Formula & Space group & System & Theory & Remark & Equilibrium activation energy for diffusion by the Zr vacancy mechanism, relative to its most stable site (Zr-rich limit) [eV] & Equilibrium E_a for N-vacancy-assisted diffusion from the ground-state site, Zr-rich [eV] & Equilibrium E_a for Zr-vacancy-assisted diffusion from the ground-state site, N-rich [eV] & Equilibrium activation energy for diffusion by the N vacancy mechanism, relative to its most stable site (N-rich limit) [eV] \\
\hline
zirconium(III) nitride & Fm-3m & dissolved Rh, chemical-potential range limited by precipitation of the pure elements or by vacancies forming spontaneously, without other compounds as competing phases & RPBE on r²SCAN geometries & the same calculation in r2SCAN missed its lab check & 5.59 & 3.02 & 2.38 & 7.69 \\